Q: What does MACE-MPA-0+D3(BJ) (machine-learned potential) give for BaSrCaS<sub>3</sub> (space group C2/m)?
A: The atomic volume is 27.3 A^3/atom.

Q: What does r2SCAN meta-GGA give for Ag2PbSe2O8 (space group R-3m)?
A: The density ρ is 6.523 g/cm^3, the mean distance to the closest neighbouring atom is 1.859 Å, the unit-cell edge length a is 5.579 Å, the lattice parameter c is 20.08 Å and the Ag-site bond length averaged over the 10 nearest neighbours is 2.760 Å.

Task: estimate the DFT (PBEsol) result for Cd<sub>2</sub>Mg<sub>2</sub>STe<sub>3</sub> (space group P3m1).
Answer: minimum optical phonon frequency ω<sub>min</sub> at the Γ point (imaginary modes negative) 23.60 cm-1

Task: estimate the r²SCAN+rVV10 result for Sr2Mg2HfScAu4 (space group C222).
Answer: density of electronic states g(E) within roughly 0.2 eV on either side of the Fermi level 0.865 states/eV per atom

Q: What does PET-MAD-S 1.6 (machine-learned potential) give for AlLaZnIn<sub>2</sub> (space group I-4m2)?
A: The minimum optical phonon frequency ω<sub>min</sub> at the Γ point (imaginary modes negative) is 10.62 cm-1.

Q: What does r2SCAN meta-GGA give for Ti<sub>2</sub>NbGe<sub>3</sub> (space group P-6m2)?
A: The ρ<sub>0λ</sub> along c is 25.53 10⁻¹⁶ Ω m².

Task: estimate the r2SCAN meta-GGA result for V<sub>2</sub>Fe (space group P-3m1) (pressurized to 2.5 GPa).
Answer: atomic volume 11.8 A^3/atom

Q: What does r2SCAN meta-GGA give for yttrium rhodium fluoride (YRhF6) (space group R-3)?
A: The atomic volume is 14.7 A^3/atom.